elemental silver (111) (14.0 Å thick) was studied in PBE (remark: doubtful: it includes the strain energy of another functional's geometry), where its surface formation energy equals 0.70 J/m2. In experiments on Ag (Fm-3m), the mean surface energy is 1.12 J/m² (at the melting point).
Within PBEsol+D3, the (11-20) surface of In2BAs3 in P3m1 (6.0 Å film) (remark: doubtful: it includes the strain energy of another functional's geometry) is found to have a surface formation energy of 0.43 J/m2.
Within MACE-MPA-0 (machine-learned potential), NbReGe₄ (100) in C2/m (4.1 Å thick) is found to have a surface formation energy of 1.11 J/m2.
orthorhombic palladium monosilicide (100) (13.9 Å thick) was studied in MACE-MPA-0 (machine-learned potential), where its surface formation energy equals 1.49 J/m2.